Computed values

| crystal | symmetry | method | remark | top optical phonon [cm-1] |
|---|---|---|---|---|
| ZrHfCa₂Sb₄ | P2/m, #10 | PET-OMat-S (machine-learned potential) | without LO-TO splitting | 190 |